Calculations on the reaction Ru(EtCp)(dmpd)* + O* → Ru(CH3C(CH)CHC(CH2)CH3)(EtCp)* + OH* on Ru(0001) (dmpd: 2,4-dimethylpentadienyl) with r²SCAN+rVV10//rev-vdW-DF2 (remark: the same calculation in rev-vdW-DF2 missed its lab check; an adsorbed state has a lower form, perhaps behind a barrier) yield an E_act vs. separately adsorbed reactants of 1.16 eV. With ωB97M-V//ωB97X-D3(BJ), we obtain for gaseous SiMe2(CF3) (name: dimethyl(trifluoromethyl)silicon) (remark: not checked against measurements) an IP_vert of 8.20 eV, an adiabatic IP of 7.12 eV, an EA_vert of 1.08 eV and a vertical photodetachment energy of the anion of 2.38 eV. Calculations on oxygen vacancy (V_O) in amorphous indium zinc oxide with In:Zn = 1:2 with HSE06 + transition-state theory with r²SCAN prefactors (remark: a learned potential made the glass; not checked against measurements) yield a sample-to-sample σ of the diffusion activation energy E_a(D), charge +2, temperature range 100–400 °C of 0.13 eV. With ωB97M-V//r²SCAN+rVV10, we obtain for pyridine adsorbed on bare In0.5Ga0.5As(110) (molecular adsorbate, areal density 0.69 nm⁻²) (remark: the same calculation in r2SCAN+rVV10 missed its lab check; the alloy is an ordered stand-in) an E_ads (negative for stable adsorption) of -1.37 eV.